{"compound": "Rb3I2", "space_group": "R-3m", "method": "rev-vdW-DF2", "theoretical density [g cm⁻³]": 2.92, "energy relative to competing phases [meV atom⁻¹]": 41, "DOS(EF) [per eV per atom]": 0.22}
{"compound": "Li3Cu4Se4", "space_group": "C2/m", "method": "r2SCAN+rVV10", "theoretical density [g cm⁻³]": 5.38, "cohesive energy per atom [eV per atom]": 3.59, "DOS(EF) [per eV per atom]": 0.324}
{"compound": "UO₂Br₂", "space_group": "Cmmm, #65", "method": "r2SCAN+rVV10", "theoretical density [g cm⁻³]": 5.73, "energy relative to competing phases [meV atom⁻¹]": 70, "cohesive energy per atom [eV per atom]": 5.23}
{"compound": "Cs₃Sc₃Hf₂S₁₀", "space_group": "Cm, #8", "method": "r2SCAN+rVV10", "theoretical density [g cm⁻³]": 4.07, "energy relative to competing phases [meV atom⁻¹]": -22, "cohesive energy per atom [eV per atom]": 5.30}